## am-InGaZnO4, O atom (bonded to 1 In and 3 Zn; 2.42 Å from the defect) at an O vacancy (charge 0; the missing O was bonded to 2 In and 1 Zn; nearest metals In at 1.8 Å, In at 1.8 Å, Zn at 2.9 Å, Zn at 3.4 Å and Ga at 3.6 Å)
HSE06 on r²SCAN geometries results
remark: such values missed their lab check; a learned potential made the glass; the sign means little, as η is near 1
oxygen-17 quadrupolar coupling C_Q: -2.63 MHz